Computed values

1. β-Ge3N4 (0001) surface [P63/m, #176], 7.7-Å-thick slab: r²SCAN surface energy 2.3 J/m2
2. Zr2CN (110) surface [P4/mmm, #123], 4.6-Å-thick slab: r²SCAN (remark: doubtful: it includes the strain energy of another functional's geometry) surface energy 1.7 J/m2
3. SrCa2F6 [Immm], (110) surface, 13.0 Å film: PBE+D3(BJ) (remark: doubtful: it includes the strain energy of another functional's geometry) surface energy 0.5 J/m2
4. half-Heusler NiMnSb (110) surface, 8.3-Å-thick slab: GGA-PBEsol (remark: doubtful: it includes the strain energy of another functional's geometry) surface energy 1.6 J/m2
5. Co3Fe [Pm-3m], (111) surface, 6.0 Å film: LDA (VWN) (remark: doubtful: it includes the strain energy of another functional's geometry) surface energy 2.8 J/m2
6. Cu2InAl3 (110) surface [Fmm2, #42], 4.3-Å-thick slab: PET-OMat-S (machine-learned potential) surface energy 0.9 J/m2
7. Bi4AsTe4I [C2/m], (010) surface, 8.7 Å film: DFT-LDA (remark: doubtful: it includes the strain energy of another functional's geometry) surface energy 0.5 J/m2
8. MgLu2Ga (110) surface [Fm-3m, #225], 7.5-Å-thick slab: SCAN (remark: doubtful: it includes the strain energy of another functional's geometry) surface energy 1.1 J/m2
9. Sc2InN3 (110) surface [I4/mmm, #139], 9.1-Å-thick slab: DFT-LDA (remark: doubtful: it includes the strain energy of another functional's geometry) surface energy 1.3 J/m2
10. R-Nb2O5 (100) surface [C2/m, #12], 12.9-Å-thick slab: revPBE surface energy 0.6 J/m2
11. MgZn2Se3 (010) surface [Imm2, #44], 6.1-Å-thick slab: GGA-PBEsol surface energy 0.4 J/m2
12. Au [Fm-3m], (111) surface, 14.1 Å film: r²SCAN (remark: doubtful: it includes the strain energy of another functional's geometry) surface energy 0.8 J/m2; vs experimental value: Au (Fm-3m): mean surface energy = 1.35 J/m²
13. GaAlN2 (110) surface [P4/mmm, #123], 10.3-Å-thick slab: DFT-LDA (remark: doubtful: it includes the strain energy of another functional's geometry) surface energy 1.5 J/m2
14. SrNi2Ge2 (100) surface [I4/mmm, #139], 4.1-Å-thick slab: SevenNet-l3i5 (machine-learned potential) surface energy 0.7 J/m2
15. Ga2Se3 [R-3c], (10-11) surface, 8.0 Å film: PET-OMAD-S (machine-learned potential) surface energy -0.1 J/m2
16. wurtzite GaP (10-10) surface [P63mc, #186], 6.6-Å-thick slab: GGA-PBEsol surface energy 0.7 J/m2; vs experimental value: GaP (zinc-blende, F-43m): surface energy = 1.9 J/m² ((110) face)
17. chalcopyrite MgSnAs2 (110) surface, 10.8-Å-thick slab: SevenNet-0 (machine-learned potential) surface energy 0.5 J/m2
18. K4HfCS6 (010) surface [Imm2, #44], 11.3-Å-thick slab: GGA-PBEsol surface energy 0.2 J/m2
19. NbCoPb (110) surface [F-43m, #216], 4.2-Å-thick slab: DFT-LDA (remark: doubtful: it includes the strain energy of another functional's geometry) surface energy 1.9 J/m2
20. TaVRu2 [P4/mmm], (110) surface, 4.1 Å film: GGA-PBEsol surface energy 2.8 J/m2
21. KNbS2 (11-20) surface [P63/mmc, #194], 5.1-Å-thick slab: MACE-MPA-0 (machine-learned potential) surface energy 0.7 J/m2
22. GeSc2SeTe3 (010) surface [Imm2, #44], 8.7-Å-thick slab: DFT-LDA surface energy 0.5 J/m2
23. Ga2NAs (11-20) surface [P3m1, #156], 7.3-Å-thick slab: rSCAN (remark: doubtful: it includes the strain energy of another functional's geometry) surface energy 0.2 J/m2
24. InGaP2 (11-20) surface [P3m1, #156], 6.1-Å-thick slab: GGA-PBE surface energy 0.6 J/m2
25. zinc-blende GaN (110) surface [F-43m, #216], 11.1-Å-thick slab: GGA-PBEsol surface energy 1.9 J/m2
26. rhombohedral BiAlO3 (11-20) surface, 10.7-Å-thick slab: GGA-PBEsol surface energy 1.3 J/m2
27. TiWO4 (100) surface [P-421m, #113], 9.6-Å-thick slab: r²SCAN surface energy 1.1 J/m2
28. TaNb5N6 (10-10) surface [P-62m, #189], 8.9-Å-thick slab: RPBE (remark: doubtful: it includes the strain energy of another functional's geometry) surface energy 2.8 J/m2
29. rock-salt YSb (001) surface [Fm-3m, #225], 9.2-Å-thick slab: GGA-PBE (remark: doubtful: it includes the strain energy of another functional's geometry) surface energy 0.6 J/m2
30. ZrRuN2 (11-20) surface [R-3m, #166], 5.0-Å-thick slab: PET-OMat-S (machine-learned potential) surface energy 2.6 J/m2
31. Ge2SiC (11-20) surface [R3m, #160], 3.5-Å-thick slab: GGA-PBE (remark: doubtful: it includes the strain energy of another functional's geometry) surface energy 0.6 J/m2
32. Ru2NiCu [R-3m], (11-20) surface, 3.9 Å film: PET-OMat-S (machine-learned potential) surface energy 2.4 J/m2